formula; space group; case; method; remark; result
InSb (indium antimonide); Cmcm; (010) plane strained biaxially by +1.2%; r²SCAN; doubtful: the k-mesh, or the interpolation on it, may be too coarse; minimum first-shell distance around Sb 2.854 Å
Pt4SnSi3S4; P1; -; HSE; -; calculated band gap Eg 1.5 eV